With r2SCAN+U, we obtain for Cu₂CoScO₅ in No. 12 (remark: the magnetic order is undecided) a site magnetic moment (max.) of 2.50 μ_B, a μ_0M of 0.33 T, an abs(P(E_F)) of 59 % and a min(E_non-FM) − E_FM of 0.0 meV per magnetic atom.
With r2SCAN, we obtain for LiTl₃Lu₂Cd₃Zn₃Mn₂S₁₃ in No. 156 a site magnetic moment (max.) of 4.17 μ_B, a μ_0M of 0.00 T and a min(E_non-FM) − E_FM of -98 meV per magnetic atom.
Calculations on CuIrO₃ in No. 4 with r2SCAN yield a site magnetic moment (max.) of 0.56 μ_B, a μ_0M of 0.00 T, an abs(P(E_F)) of 1 % and a min(E_non-FM) − E_FM of -63 meV per magnetic atom.
With r2SCAN, we obtain for GaRuO₄ in No. 18 a site magnetic moment (max.) of 1.31 μ_B, a μ_0M of 0.00 T and a min(E_non-FM) − E_FM of -223 meV per magnetic atom.